First-principles data

BEEF-vdW gives a neutral vacant Pt site in FePtPdNi₅ (P4/mmm, #123) (32-atom cell, from the pure elements) (remark: doubtful: it includes the strain energy of another functional's geometry) an energy of formation of 0.89 eV.